Task: estimate the DFT-r2SCAN result for the (110) face of tetragonal Ag1 B1 O2 (I-42d) (4.9 Å film).
Answer: electron affinity χ 3.61 eV

Q: What does DFT-r2SCAN give for the (010) face of monoclinic Pb1 S2 Sn1 (C2/m) (6.2 Å film)?
A: The electron affinity χ is 3.72 eV.